Relaxed structures from a DFT study of these cases:
- an O vacancy with added F near the interface of amorphous HfO2 on amorphous Al2O3
- an O vacancy near the interface of amorphous HfO2 on amorphous Al2O3

They can include metastable forms and reference structures, such as a clean host or a free molecule. Learned potentials proposed many of the starting structures, and made any amorphous part.

A periodic cell (Al52FHf40O158, charge +1), relaxed in r2SCAN:
251
Lattice="11 0 0 0 11 0 0 0 23.3476" pbc="T T T"
Al 7.734 5.728 0.006
Al 3.281 7.13 0.002
O 0.705 4.487 0.127
Hf 0.01 6.524 0.241
Hf 1.173 9.484 0.316
Hf 4.663 2.297 0.433
O 2.392 0.155 0.481
O 9.625 3.046 0.501
O 3.728 5.421 0.514
O 7.044 7.241 0.663
Hf 8.123 1.795 0.793
Hf 4.494 9.96 0.91
Hf 8.019 8.933 1.074
O 1.671 7.579 1.196
O 9.967 8.15 1.169
O 4.385 7.803 1.304
O 8.548 10.946 1.483
O 7.433 4.99 1.63
O 0.943 1.888 1.651
Hf 5.316 5.826 1.827
O 6.271 9.806 1.79
O 4.374 1.149 2.004
O 5.024 3.751 1.976
O 10.146 5.567 2.026
Hf 10.995 3.694 2.1
O 0.827 9.831 2.34
O 3.371 9.911 2.542
O 7.002 1.726 2.589
Hf 2.322 0.703 2.722
O 1.622 4.353 2.916
Hf 2.83 7.998 3.047
Hf 10.607 8.332 3.13
O 3.804 6.262 3.248
O 8.404 9.017 3.175
Hf 8.44 5.218 3.344
Hf 7.289 10.861 3.39
O 9.492 3.425 3.535
Hf 5.259 2.59 3.635
O 6.472 6.4 3.59
O 1.103 7.159 3.8
O 3.443 1.83 4.114
O 9.379 6.951 4.119
O 7.013 3.877 4.349
O 8.942 0.451 4.444
O 1.253 0.785 4.411
Hf 2.552 5.054 4.44
O 4.443 4.233 4.638
O 6.209 9.562 4.628
Hf 7.5 7.885 4.663
O 3.186 8.685 4.856
Hf 8.389 2.393 5.039
O 10.702 9.078 5.029
O 6.455 1.415 5.073
Hf 10.765 0.062 5.476
O 1.824 3.483 5.506
Hf 5.905 5.327 5.565
O 7.851 5.942 5.634
Hf 4.585 9.324 6.008
O 4.16 0.24 6.063
Hf 2.628 1.633 6.075
O 10.242 1.964 6.102
O 10.332 5.165 6.137
O 1.696 6.094 6.087
Hf 10.881 7.184 6.053
O 4.407 6.694 6.223
O 5.693 7.444 6.202
O 8.27 8.63 6.259
O 1.427 0.033 6.818
O 8.206 3.246 6.823
O 4.391 2.73 6.905
Hf 0.88 4.236 7.145
Hf 5.662 1.22 7.201
F 3.358 4.876 7.314
O 7.781 0.888 7.441
Hf 8.613 5.155 7.422
O 1.108 8.206 7.36
O 9.941 10.567 7.418
O 6.328 4.963 7.486
Hf 7.938 9.89 7.647
O 5.902 10.145 7.667
O 1.654 2.453 7.831
Hf 2.748 6.966 7.835
O 9.694 7.042 7.752
O 3.727 8.777 7.885
Hf 9.503 1.827 8.044
O 10.173 3.82 8.353
Hf 0.706 9.945 8.378
Hf 4.868 4.066 8.608
O 1.341 5.596 8.579
O 3.889 0.817 8.665
O 6.001 2.374 8.894
O 0.03 0.847 9.35
O 4.175 5.984 9.334
O 8.484 5.517 9.447
O 8.463 9.267 9.416
Hf 4.314 9.982 9.47
Hf 2.24 1.684 9.638
O 3.172 3.579 9.725
Hf 9.506 7.363 9.821
O 2.155 10.39 9.777
O 8.887 2.226 9.941
O 0.072 8.689 9.923
O 2.372 7.406 10.018
O 5.813 8.489 10.034
Hf 2.164 5.272 10.383
O 5.932 10.981 10.386
Hf 9.607 4.074 10.503
O 0.791 3.782 10.553
O 5.638 4.009 10.757
Hf 5.636 1.922 10.855
Hf 4.543 7.21 10.933
O 10.581 6.064 10.999
Hf 7.29 9.604 11.077
O 3.749 1.505 11.234
Hf 10.203 0.858 11.277
O 3.7 9.066 11.313
Hf 1.572 8.953 11.409
O 8.418 7.846 11.468
O 1.305 1.455 11.588
O 8.269 0.301 11.752
O 8.257 4.454 12.007
Al 6.519 4.766 12.043
O 3.234 5.956 12.041
O 6.16 6.511 12.036
O 10.168 2.706 12.101
O 10.985 10.139 12.099
Al 0.878 3.173 12.231
Al 2.766 1.219 12.724
O 6.484 2.087 12.686
Al 10.763 6.288 12.763
O 1.135 7.466 12.834
Al 7.527 7.322 12.966
O 6.895 9.09 13.003
O 0.673 4.786 13.081
O 2.131 10.456 13.21
Al 8.133 1.336 13.32
O 2.257 2.911 13.359
O 4.264 0.64 13.634
O 9.09 6.322 13.554
O 9.827 0.738 13.683
Al 2.75 6.609 13.651
O 6.584 4.58 13.836
Al 0.333 10.68 13.877
Al 8.374 4.545 13.965
O 3.554 8.194 13.992
Al 5.639 1.548 14.18
O 8.639 2.814 14.285
Al 3.596 10.017 14.252
O 7.03 0.474 14.518
O 4.375 5.858 14.487
Al 1.532 4.092 14.676
O 6.762 7.291 14.734
Al 6.844 9.709 14.668
O 0.87 1.203 14.884
Al 10.222 2.117 14.915
Al 4.907 7.523 15.018
Al 5.391 4.599 15.121
O 1.946 5.841 15.08
O 10.821 9.632 15.206
O 10.838 3.813 15.33
O 5.186 9.495 15.288
O 5.229 2.786 15.392
O 8.224 9.171 15.632
O 8.416 5.191 15.79
O 3.082 10.819 15.766
Al 8.198 7.295 15.895
Al 2.195 1.347 16.034
O 2.41 3.2 15.986
O 9.972 7.067 16.203
O 9.652 1.21 16.327
Al 10.243 5.181 16.427
Al 9.32 10.41 16.356
Al 0.048 8.442 16.492
O 4.287 7.332 16.676
Al 2.284 6.259 16.817
O 5.841 4.882 16.875
Al 4.33 10.304 17.001
O 1.612 7.916 17.15
Al 5.508 2.386 17.166
Al 7.626 4.662 17.325
O 0.727 5.493 17.349
O 5.318 0.707 17.373
O 7.247 2.847 17.364
O 7.339 7.16 17.482
Al 8.515 1.654 17.566
O 10.343 9.678 17.63
O 8.014 10.976 17.614
O 2.488 1.549 17.744
Al 2.53 3.39 17.778
Al 5.593 7.614 17.809
O 9.581 4.385 17.939
O 3.186 5.173 17.919
O 5.492 9.327 18.019
O 2.938 10.069 18.193
O 4.406 3.158 18.418
Al 4.903 4.974 18.454
Al 2.095 8.657 18.682
Al 6.822 10.279 18.67
O 1.155 3.53 18.945
Al 0.149 5.029 19.016
O 9.12 2.057 19.144
O 7.597 5.123 19.07
Al 2.67 0.503 19.242
O 5.314 6.58 19.178
Al 10.675 10.364 19.23
Al 7.97 6.982 19.272
O 0.838 0.625 19.537
O 9.685 6.919 19.521
O 7.583 8.873 19.501
Al 8.799 3.845 19.588
O 0.67 8.989 19.694
O 3.043 7.905 19.93
O 1.083 6.252 19.962
O 6.677 0.433 20.095
Al 0.98 2.29 20.187
O 2.734 1.981 20.293
O 5.341 4.437 20.28
Al 3.96 3.208 20.38
O 9.427 10.771 20.384
Al 8.244 1.276 20.528
O 10.247 4.244 20.542
Al 10.978 7.558 20.46
O 3.766 10.635 20.535
Al 2.66 6.298 20.766
O 7.835 3.047 20.886
Al 5.7 6.092 20.988
O 7.237 6.985 21.015
O 2.955 4.524 21.114
Al 3.954 8.88 21.13
Al 7.206 8.726 21.207
Al 5.26 0.322 21.254
O 5.05 2.25 21.423
Al 6.367 3.498 21.649
O 5.625 9.372 21.596
O 4.292 6.957 21.715
O 0.435 2.393 21.893
Al 9.511 10.604 22.125
O 0.045 8.082 22.186
O 8.432 0.98 22.306
Al 10.33 3.855 22.33
O 6.354 5.104 22.434
O 1.905 6.335 22.428
O 8.36 9.285 22.436
O 9.393 5.525 22.739
O 3.069 8.937 22.765
Al 2.467 4.547 22.885
O 0.039 10.931 22.889
O 5.16 0.415 23.035
O 2.788 2.79 23.226
Al 1.32 1.534 23.251
O 6.597 2.74 23.311

A periodic cell (Al52FHf40O158, charge +1), relaxed in r2SCAN:
251
Lattice="11 0 0 0 11 0 0 0 23.3476" pbc="T T T"
Al 3.289 7.14 0.008
O 0.722 4.499 0.122
Hf 0.027 6.53 0.233
Hf 1.173 9.466 0.293
Hf 4.683 2.296 0.411
O 2.392 0.151 0.485
O 9.642 3.075 0.492
O 3.735 5.436 0.522
O 7.068 7.256 0.626
Hf 8.143 1.819 0.788
Hf 4.509 9.98 0.934
Hf 8.027 8.945 1.11
O 1.71 7.578 1.17
O 10 8.188 1.151
O 4.403 7.821 1.306
O 8.565 10.967 1.485
O 0.932 1.907 1.62
O 7.47 4.968 1.561
Hf 5.35 5.844 1.821
O 6.279 9.829 1.821
O 5.053 3.755 1.943
O 4.366 1.135 1.961
O 10.167 5.623 2.018
Hf 0.002 3.729 2.094
O 0.866 9.809 2.322
Hf 2.301 0.681 2.638
O 7.006 1.759 2.557
O 3.412 9.923 2.603
O 1.642 4.378 2.899
Hf 2.839 8.012 3.054
Hf 10.606 8.291 3.124
O 8.401 9.021 3.192
Hf 8.395 5.26 3.307
O 3.839 6.304 3.283
O 6.591 6.454 3.444
Hf 7.312 10.905 3.398
O 9.5 3.461 3.523
Hf 5.279 2.652 3.625
O 1.134 7.139 3.734
O 3.427 1.808 4.045
O 9.382 6.946 4.188
O 1.171 0.782 4.327
O 7.016 3.926 4.319
Hf 2.521 5.11 4.444
O 8.961 0.553 4.457
O 4.404 4.266 4.565
Hf 7.401 7.88 4.738
O 6.285 9.684 4.72
O 3.178 8.592 4.939
O 6.493 1.417 5.007
Hf 8.346 2.492 5.019
O 10.749 9.124 4.973
O 1.724 3.477 5.434
Hf 10.697 0.072 5.456
O 7.712 5.978 5.736
Hf 2.489 1.531 5.83
Hf 5.712 5.429 5.77
O 5.633 7.479 5.823
Hf 4.63 9.273 6.005
O 4.149 0.343 6.114
O 10.124 5.169 6.106
O 1.466 6.063 6.073
Hf 10.616 7.227 6.071
O 10.351 2.056 6.192
O 8.515 8.61 6.218
F 5.394 3.204 6.547
O 1.384 0.04 6.757
O 8.174 3.221 6.866
O 3.952 5.585 6.9
Hf 0.657 4.222 6.96
Hf 5.639 1.215 7.267
O 3.317 2.888 7.346
O 0.971 8.237 7.326
O 9.899 10.645 7.444
O 7.69 0.856 7.499
Hf 8.468 5.157 7.509
Hf 7.938 9.842 7.591
O 6.402 5.172 7.74
O 5.892 10.11 7.657
O 1.959 2.496 7.81
Hf 2.586 6.946 7.779
O 9.638 6.971 7.836
O 3.736 8.687 7.863
Hf 9.42 1.837 8.045
O 10.151 3.803 8.385
O 1.542 5.285 8.443
Hf 0.704 9.981 8.366
Hf 4.743 4.25 8.547
O 3.987 0.783 8.757
O 5.857 2.496 8.843
O 0.144 0.956 9.31
O 4.076 6.004 9.445
O 8.385 9.209 9.363
Hf 4.353 9.893 9.458
O 8.496 5.505 9.563
Hf 2.322 1.66 9.758
O 2.18 10.356 9.756
O 3.219 3.566 9.857
O 2.047 7.335 9.889
Hf 9.491 7.356 9.868
O 10.966 8.815 9.903
O 8.897 2.192 9.966
O 5.84 8.471 10.068
Hf 2.106 5.299 10.395
O 5.949 10.998 10.396
Hf 9.64 4.044 10.521
O 0.797 3.742 10.563
Hf 5.573 1.976 10.798
O 5.665 4.055 10.792
O 10.656 6.067 10.991
Hf 4.661 7.123 11.005
Hf 7.308 9.632 11.086
O 3.654 8.905 11.225
Hf 10.257 0.84 11.264
O 3.741 1.453 11.307
Hf 1.537 8.886 11.349
O 8.475 7.896 11.52
O 1.328 1.43 11.631
O 8.331 0.276 11.745
O 3.216 6.018 12.034
O 10.197 2.667 12.118
O 8.334 4.43 12.056
Al 6.601 4.73 12.068
O 6.264 6.49 12.066
O 0.024 10.127 12.102
Al 0.899 3.163 12.25
O 6.497 2.077 12.626
Al 2.768 1.198 12.805
Al 10.786 6.284 12.773
O 1.137 7.476 12.854
Al 7.582 7.345 13.005
O 6.88 9.096 13.005
O 0.699 4.784 13.074
O 2.163 10.444 13.232
Al 8.168 1.337 13.296
O 2.279 2.916 13.375
O 9.128 6.327 13.565
O 4.281 0.644 13.685
O 9.853 0.716 13.69
Al 2.763 6.635 13.663
O 6.629 4.571 13.854
Al 0.365 10.66 13.879
Al 8.418 4.535 13.995
O 3.591 8.202 13.994
Al 5.669 1.571 14.152
O 8.662 2.797 14.29
Al 3.614 10.015 14.284
O 7.054 0.492 14.493
O 4.407 5.87 14.471
Al 1.558 4.091 14.687
O 6.796 7.29 14.745
Al 6.859 9.736 14.669
O 0.903 1.199 14.875
Al 10.247 2.103 14.914
Al 4.94 7.531 15.026
Al 5.418 4.611 15.118
O 1.974 5.841 15.082
O 10.848 9.627 15.215
O 10.855 3.814 15.318
O 5.212 9.498 15.304
O 5.253 2.804 15.371
O 8.246 9.183 15.617
O 8.445 5.188 15.795
O 3.081 10.796 15.792
Al 8.22 7.314 15.913
O 2.427 3.194 15.994
Al 2.213 1.336 16.05
O 9.99 7.071 16.212
O 9.684 1.207 16.334
Al 10.261 5.179 16.429
Al 9.35 10.41 16.352
Al 0.072 8.441 16.504
O 4.322 7.338 16.68
Al 2.298 6.258 16.824
O 5.866 4.885 16.873
Al 4.355 10.309 17.015
Al 5.524 2.397 17.146
O 1.639 7.917 17.152
O 5.323 0.725 17.332
Al 7.65 4.652 17.324
O 0.743 5.495 17.344
O 7.268 2.843 17.355
O 7.364 7.176 17.491
Al 8.534 1.648 17.564
O 10.36 9.676 17.635
O 8.035 10.969 17.609
O 2.497 1.547 17.755
Al 2.553 3.388 17.783
Al 5.619 7.627 17.82
O 9.601 4.376 17.932
O 3.207 5.177 17.917
O 5.526 9.341 18.038
O 2.965 10.07 18.207
O 4.421 3.16 18.404
Al 4.924 4.978 18.452
Al 2.12 8.658 18.686
Al 6.879 10.256 18.695
O 1.173 3.538 18.94
Al 0.165 5.038 19.017
O 9.144 2.053 19.14
O 7.621 5.123 19.063
O 5.338 6.584 19.18
Al 10.693 10.364 19.236
Al 2.687 0.502 19.254
Al 8 6.973 19.279
O 0.854 0.624 19.542
O 9.719 6.899 19.509
O 7.631 8.857 19.522
Al 8.822 3.842 19.58
O 0.691 8.988 19.689
O 1.114 6.256 19.95
O 3.07 7.907 19.93
O 6.705 0.432 20.088
Al 0.992 2.296 20.178
O 2.745 1.988 20.292
O 5.359 4.435 20.262
Al 3.976 3.209 20.376
O 9.443 10.768 20.387
Al 8.268 1.279 20.528
O 10.266 4.25 20.531
Al 0.004 7.555 20.453
O 3.781 10.64 20.541
Al 2.686 6.301 20.766
O 7.854 3.05 20.872
Al 5.713 6.092 20.985
O 7.267 6.969 21.024
O 2.982 4.528 21.114
Al 3.975 8.882 21.134
Al 5.286 0.314 21.246
Al 7.236 8.711 21.23
O 5.068 2.244 21.406
Al 6.384 3.495 21.633
O 5.652 9.369 21.569
O 4.312 6.962 21.717
O 0.444 2.406 21.879
Al 9.522 10.609 22.131
O 0.064 8.093 22.174
O 8.458 0.994 22.303
Al 10.348 3.869 22.321
O 6.359 5.098 22.417
O 1.92 6.339 22.415
O 8.374 9.296 22.456
O 9.419 5.543 22.712
O 3.086 8.949 22.762
Al 2.488 4.554 22.887
O 0.061 10.944 22.874
O 5.18 0.403 23.023
Al 1.317 1.537 23.229
O 2.802 2.788 23.213
O 6.614 2.731 23.284
Al 7.75 5.747 23.306

A periodic cell (Al52FHf40O158, charge +1), relaxed in r2SCAN:
251
Lattice="11 0 0 0 11 0 0 0 23.3476" pbc="T T T"
O 0.765 4.513 0.137
Hf 0.068 6.553 0.217
Hf 1.206 9.503 0.329
O 2.427 0.175 0.508
Hf 4.695 2.324 0.471
O 9.682 3.087 0.52
O 3.792 5.431 0.483
O 7.159 7.268 0.641
Hf 8.171 1.856 0.814
Hf 4.566 9.977 0.896
O 10.107 8.238 1.143
Hf 8.119 8.95 1.09
O 1.764 7.588 1.157
O 4.463 7.808 1.262
O 8.6 10.998 1.47
O 7.502 4.993 1.613
O 1.006 1.932 1.687
Hf 5.386 5.825 1.803
O 6.341 9.816 1.779
O 4.407 1.179 2.028
O 5.074 3.778 2.008
O 10.234 5.676 2.033
Hf 0.085 3.772 2.136
O 0.927 9.819 2.354
O 3.464 9.917 2.539
O 7.068 1.778 2.637
Hf 2.363 0.693 2.743
O 1.69 4.412 2.973
Hf 2.965 7.963 2.959
Hf 10.758 8.229 3.133
O 3.94 6.24 3.233
O 8.498 9.032 3.156
Hf 8.442 5.253 3.363
Hf 7.384 10.889 3.354
O 9.552 3.491 3.541
O 6.584 6.487 3.539
Hf 5.295 2.658 3.706
O 1.313 7.096 3.72
O 3.496 1.808 4.164
O 9.469 6.941 4.197
O 7.068 3.961 4.341
O 1.266 0.803 4.431
O 8.974 0.526 4.47
Hf 2.56 5.174 4.557
O 4.468 4.261 4.716
Hf 7.543 7.965 4.716
O 6.379 9.724 4.705
O 3.303 8.714 4.776
O 10.861 9.094 4.942
Hf 8.396 2.474 5.043
O 6.462 1.525 5.152
Hf 10.771 0.049 5.462
O 1.814 3.489 5.507
Hf 5.737 5.648 5.562
O 7.789 6.008 5.715
O 3.83 6.556 5.994
O 4.18 0.181 6.101
Hf 2.63 1.63 6.087
O 1.331 6.013 6.087
Hf 10.499 7.177 6.137
O 6.005 7.666 6.074
Hf 4.657 9.201 6.069
O 10.247 2.017 6.167
O 10.066 5.084 6.194
O 8.691 8.635 6.178
O 1.426 0.009 6.838
O 4.33 2.678 6.946
O 8.071 3.147 6.901
Hf 0.692 4.158 7.073
Hf 5.667 1.184 7.175
F 3.198 4.782 7.338
O 0.915 8.177 7.34
O 9.934 10.575 7.424
O 7.749 0.763 7.523
O 6.15 5.032 7.455
Hf 8.393 5.069 7.483
Hf 2.55 6.899 7.64
Hf 7.94 9.777 7.589
O 5.884 10.084 7.724
O 1.605 2.43 7.844
O 9.488 6.951 7.868
O 3.634 8.695 7.859
Hf 9.448 1.757 8.07
O 10.049 3.764 8.409
Hf 0.697 9.93 8.359
O 1.218 5.518 8.541
Hf 4.749 4.024 8.564
O 3.854 0.768 8.7
O 5.945 2.375 8.89
O 3.982 6.019 9.314
O 0.009 0.802 9.377
O 8.425 9.241 9.397
Hf 4.284 9.902 9.428
O 8.36 5.445 9.542
Hf 2.195 1.663 9.638
O 3.11 3.57 9.743
O 2.127 10.335 9.805
Hf 9.412 7.286 9.881
O 8.855 2.141 9.996
O 2.022 7.413 9.98
O 5.822 8.435 10.026
O 0 8.646 9.957
Hf 2.042 5.268 10.337
Hf 9.562 4.01 10.516
O 5.836 10.936 10.458
O 0.737 3.732 10.555
Hf 5.581 1.91 10.839
O 5.576 4.025 10.769
Hf 4.64 7.074 10.912
O 10.547 6.014 11.014
Hf 7.257 9.607 11.08
O 3.702 1.524 11.246
O 3.647 8.851 11.212
Hf 10.173 0.843 11.293
Hf 1.518 8.931 11.429
O 8.384 7.852 11.507
O 1.268 1.428 11.61
O 8.237 0.271 11.784
O 3.171 6.021 11.983
O 10.146 2.681 12.139
O 8.248 4.399 12.056
Al 6.517 4.685 12.071
O 6.192 6.448 12.053
O 10.944 10.109 12.114
Al 0.857 3.152 12.24
Al 2.738 1.214 12.731
O 6.455 2.105 12.671
Al 10.736 6.262 12.779
O 1.086 7.458 12.866
Al 7.507 7.31 12.997
O 6.832 9.072 13.003
O 0.671 4.775 13.077
O 2.122 10.431 13.196
Al 8.113 1.336 13.33
O 2.244 2.906 13.362
O 4.242 0.635 13.631
O 9.07 6.308 13.564
Al 2.716 6.628 13.631
O 9.806 0.718 13.702
O 6.572 4.563 13.867
Al 0.318 10.669 13.888
Al 8.362 4.527 13.992
O 3.535 8.201 13.992
Al 5.611 1.56 14.17
O 8.617 2.795 14.316
Al 3.58 10.017 14.265
O 6.997 0.48 14.509
O 4.362 5.86 14.455
Al 1.527 4.092 14.674
O 6.751 7.28 14.745
Al 6.825 9.717 14.663
O 0.869 1.196 14.874
Al 10.214 2.11 14.919
Al 4.893 7.526 15.01
Al 5.368 4.601 15.132
O 1.947 5.841 15.073
O 10.821 9.627 15.219
O 10.827 3.814 15.321
O 5.172 9.493 15.293
O 5.203 2.787 15.396
O 8.217 9.177 15.611
O 8.419 5.191 15.799
O 3.073 10.822 15.771
Al 8.198 7.302 15.898
Al 2.189 1.351 16.038
O 2.398 3.203 15.987
O 9.972 7.07 16.206
O 9.666 1.208 16.339
Al 10.243 5.182 16.43
Al 9.316 10.41 16.359
Al 0.048 8.443 16.51
O 4.292 7.324 16.669
Al 2.286 6.261 16.812
O 5.843 4.892 16.874
Al 4.335 10.309 17.004
O 1.62 7.919 17.149
Al 5.509 2.386 17.167
Al 7.627 4.657 17.327
O 0.731 5.495 17.341
O 5.319 0.71 17.374
O 7.247 2.848 17.357
O 7.349 7.18 17.483
Al 8.518 1.657 17.568
O 10.336 9.683 17.639
O 8.007 10.981 17.6
O 2.504 1.555 17.742
Al 2.541 3.393 17.78
Al 5.601 7.619 17.803
O 9.592 4.383 17.94
O 3.195 5.176 17.907
O 5.503 9.33 18.021
O 2.948 10.078 18.193
O 4.42 3.168 18.42
Al 4.91 4.982 18.456
Al 2.111 8.664 18.68
Al 6.833 10.285 18.679
O 1.171 3.536 18.945
Al 0.167 5.038 19.019
O 9.126 2.067 19.14
O 7.62 5.138 19.063
Al 2.694 0.513 19.245
O 5.326 6.586 19.171
Al 10.692 10.382 19.235
Al 7.998 7.006 19.265
O 0.862 0.638 19.543
O 9.716 6.915 19.499
O 7.616 8.895 19.505
Al 8.822 3.855 19.594
O 0.686 9 19.678
O 1.117 6.265 19.94
O 3.071 7.926 19.925
O 6.704 0.449 20.095
Al 1.009 2.303 20.2
O 2.762 1.993 20.29
O 5.373 4.45 20.279
Al 3.992 3.215 20.381
Al 0.004 7.566 20.444
O 9.454 10.801 20.395
Al 8.265 1.296 20.537
O 10.276 4.247 20.543
O 3.808 10.654 20.523
Al 2.695 6.312 20.747
O 7.853 3.068 20.884
Al 5.74 6.106 20.981
O 7.271 7.006 21.001
O 2.986 4.537 21.094
Al 3.992 8.902 21.124
Al 7.249 8.748 21.22
Al 5.29 0.35 21.26
O 5.085 2.266 21.42
O 5.662 9.395 21.605
Al 6.393 3.514 21.661
O 4.335 6.977 21.694
O 0.482 2.415 21.908
Al 9.547 10.651 22.14
O 0.085 8.088 22.157
O 8.474 1.031 22.317
Al 10.382 3.872 22.345
O 6.405 5.129 22.432
O 1.954 6.347 22.405
O 8.409 9.32 22.436
O 9.456 5.542 22.726
O 3.116 8.964 22.755
Al 2.516 4.564 22.874
O 0.081 10.961 22.901
O 5.195 0.45 23.04
O 2.832 2.808 23.225
Al 1.359 1.56 23.283
O 6.624 2.765 23.325
Al 7.802 5.743 23.343
Al 3.337 7.145 23.317
